* monoclinic ordered Mg0.7Zn0.3 (space group C2/m): r²SCAN per-atom electron population of the occupied Zn(3d) states 10, barycentre of the filled part of the Zn 3d band referenced to the Fermi energy -7.60 eV